First-principles data

Task: estimate the GGA-PBEsol result for the band of the antisymmetric C-H stretch of CH3 bonded to C (2 modes per cell) at the reacting site after the step Si-H* + Si(nPr)(OMe)3 → Si-Si(nPr)(OMe)2* + MeOH on H-terminated Si(100)-(2×1) (one H per dimer atom) (1.2 nm² supercell) (remark: not checked against measurements; the product may have lower forms).
Answer: surface-normal component of the infrared intensity per cell 11 km/mol

Task: estimate the rev-vdW-DF2 result for the band of the torsion of CH3 bonded to C (mixed with the skeletal bend at Hf bonded to three N and O; 2 modes per cell) at the reacting site after the step O-H* + Hf(NEtMe)4 → O-Hf(NEtMe)3* + HNEtMe on amorphous SiO₂ surface with 4.1 OH groups per nm² (1.5 nm² supercell) (remark: not checked against measurements; one small patch, and a learned potential made the glass; the product may have lower forms; less sure, as it couples to atoms that were held).
Answer: surface-normal component of the infrared intensity per cell 4.4 km/mol

Task: estimate the rev-vdW-DF2 result for the band of the free N-H stretch of weakly hydrogen-bonded NH2 bonded to Hf and Si (one mode per cell) at the reacting site before the step N-HfCl3* + NH3 → N-HfCl2(NH2)* + HCl (earlier: HfCl4 binds at N-H and loses Cl as HCl) on (0001) face of beta-Si₃N₄ carrying 6.0 NH₂ sites and 6.0 NH sites per nm² (1.5 nm² supercell) (remark: not checked against measurements).
Answer: surface-normal component of the infrared intensity per cell 0.3 km/mol

Q: What does GGA-PBEsol give for the band of the symmetric C-H stretch of CH3 bonded to Si (3 modes per cell) at the reacting site after the step O-H* + SiMe3(NMe2) → O-SiMe3* + HNMe2 on hydroxylated (1̄11) surface of monoclinic ZrO₂ with 4.5 bridging OH groups per nm² (1.3 nm² supercell) (remark: not checked against measurements; the product may have lower forms; rough, from few k-points)?
A: The integrated IR absorption intensity per cell, summed over both in-plane polarisations is 7.4 km/mol.